Computed values

When orthorhombic In8PCAs6 (space group Amm2) (far configuration) is calculated with r²SCAN+D3(BJ)-ATM+SOC (remark: doubtful: it includes the strain energy of another functional's geometry), the pair interaction energy E_int (negative values indicate attraction) is 0.031 eV.